Within r²SCAN, YCr₄Fe₈ (I4/mmm, #139) is found to have an enthalpy of formation of 0.2 eV/atom. Within r2SCAN+rVV10, Sr₂Eu₂SbAsO (I4mm, #107) is found to have an enthalpy of formation of -1.9 eV/atom. In experiments on Cs2O3 (I-43d), the formation enthalpy is -520.1 kJ/mol (298 K). Cs₄(O₂)₃ (P1, #1) was studied in r²SCAN, where its enthalpy of formation equals -1.0 eV/atom. Within r2SCAN+rVV10, K3Tl3SnBr8 (R-3m) is found to have an enthalpy of formation of -1.3 eV/atom. Within r2SCAN+rVV10, Cs₂Li₄BiSb (Pmm2, #25) is found to have an enthalpy of formation of -0.7 eV/atom. Within r²SCAN, CeDyS₃ (Pnma, #62) is found to have an enthalpy of formation of -2.4 eV/atom. Within r²SCAN, Ca₂Sc₄Bi₃O₂ (I4/mmm, #139) is found to have an enthalpy of formation of -1.7 eV/atom. Within r2SCAN+rVV10, HgPuBr₆ (C2/m, #12) is found to have an enthalpy of formation of -1.1 eV/atom. Within r2SCAN+U, LiBa4U3O12 (Im-3m) is found to have an enthalpy of formation of -3.4 eV/atom. K₃LiMg₂Cl₈ (P3̄m1, #164) was studied in r2SCAN+rVV10, where its enthalpy of formation equals -2.2 eV/atom. CsTcO₄ (Pnma, #62) was studied in r²SCAN, where its enthalpy of formation equals -1.9 eV/atom. Within r2SCAN+U, Yb₂Ti(BO₃)₂ (C2/m, #12) is found to have an enthalpy of formation of -2.9 eV/atom.